formula & symmetry & system & method & remark & result \\
\hline
beta-silicon nitride & - & B(Si)–P(Si), charge 0, C1 symmetry, local vibrational mode: the 3rd highest of 6, mostly of atoms other than the defect's P and B, in a phonon gap & HSE06 at r2SCAN's lattice & its lab check passed, but had no case like this & harmonic vibrational wavenumber 818 cm⁻¹ \\
subsurface interstitial O under the stepped Ir(211) surface & - & the most weakly bound atom of an adsorbed layer of 9.6 O atoms/nm² (7 per cell), with the others left on the surface, most stable site up to 2.15 Å deep & rev-vdW-DF2 & metastable, as a structure with another adatom moved lies lower & height of the oxygen atom over the uppermost atoms of the pristine surface -0.49 Å; closest oxygen–iridium contact distance 2.00 Å; interatomic distance between O and the closest other O 2.34 Å; nearest-neighbor O–O distance between this atom and the rest of the layer 2.34 Å; net charge on oxygen (Bader partitioning) -0.87 e \\
the gas-phase reaction Ti(NMe2)3(iPr-amd) → Ti(NMe2)3 + iPr-amd & - & iPr-amd: N,N'-diisopropylacetamidinato & PBE0-D3(BJ) & - & shortest Ti-N distance to the leaving ligand in the reactant 2.075 Å; max. Ti-N bond length, leaving ligand in reactant 2.236 Å; total WMBO to the leaving ligand 0.87; q_Bader(LG), reactant (LG = leaving group) -0.63 e; non-ZPE-corrected dissociation energy to fragments in their unrelaxed geometries 468 kJ/mol \\
vdW stack of 5 MoSe₂ monolayers ordered AbA/BcB/AbA/BcB/AbA from the bottom up & - & site letters run upward through the stack, cations lowercase and anions uppercase & optB86b-vdW & not checked against measurements & lattice constant set equal to that of the freestanding monolayer 3.291 Å; interlayer binding energy per unit area per interface 24.97 meV Å⁻²; Δφ (electrostatic potential in vacuum, above minus below) 0.0 mV; vertical 2D polarization (up is positive) 0.000 pC/m \\
monoclinic ordered Hf₀.₅Zr₀.₅O₂ & Pc, no. 7 & C(O)–V(O), polar orthorhombic phase, Hf and Zr in alternate (001) planes, charge +3, spin 1/2, on the O site with 1 Hf and 2 Zr at a mean 2.11 Å and the O site with 2 Hf and 1 Zr at a mean 2.11 Å, about C1 symmetry, nucleus: C with 1 O at 1.40 Å, 2 Hf at 2.19 to 2.42 Å and 1 Zr at 2.27 Å, part of the defect and with the most spin & HSE & - & isotropic ¹³C hyperfine coupling constant 60.3 MHz; axial component b of the carbon-13 hyperfine tensor (A∥ = a + 2b) 63.4 MHz; Voronoi spin population of the atom 0.658 electrons; net s-electron spin within the atom's projector augmented-wave sphere 0.020 electrons; spin-up minus spin-down p occupation in the atom's PAW sphere 0.346 electrons \\
the gas-phase dissociation ZnEt(CF3) → ZnEt + CF3 & - & - & PBE0-D3(BJ)//ωB97X-D3(BJ) & not checked against measurements & bond dissociation energy (BDE) at 0 K 2.96 eV \\
amorphous mixed oxide of indium, gallium and zinc in the atomic proportions 3:1:1 & - & In atom (bonded to 5 O; 2.56 Å from the defect) at interstitial H (charge -1; as H on metal; nearest metals Zn at 1.6 Å, Zn at 1.7 Å, In at 2.6 Å, In at 2.7 Å and In at 3.5 Å) & r²SCAN & not checked against measurements; a learned potential made the glass; usually not the lowest form at this charge; includes a lasting rearrangement of the glass; without the cell's charged background, about 0.2 eV higher per unit of positive charge; with the core hole its sign may differ & initial-state In 1s core-level binding energy shift relative to the In average in the defect-free film -0.12 eV; change in the atom's initial-state In 1s binding energy on introducing the defect 0.05 eV \\
α-aluminum oxide & - & N(O)–V(O), charge +1, atom: Al with 4 O at 1.78 to 2.00 Å and 1 N at 1.87 Å, 1.9 Å from the defect & PBEsol ΔSCF on r2SCAN geometries & such values missed their lab check, which had only other elements & EB(Al 2p) − EB(Al 2p, perfect crystal) -0.11 eV \\